crystal & case & theory & remark & ¹¹B quadrupolar coupling constant C$_Q$ [MHz] \\
\hline
cubic BN & N vacancy (V$_{\mathrm{N}}$), charge 0, spin 1/2, about D2d symmetry, nucleus: B with 3 N at 1.53 to 1.60 Å, with the most spin, mean of 4 alike & r2SCAN on HSE06 geometries & the sign means little, as η is near 1 & 0.74 \\